Computed values

Calculations on Zn-Si co-doped wurtzite Al₀.₆₇Sc₀.₃₃N with 2.08% Zn and 2.08% Si on the cation sites (stress-free, one quasi-random Al30Sc16SiZnN48 cell) with r2SCAN+rVV10 yield a mean Zn charge state from Bader partitioning, positive for electron loss of 1.06 e.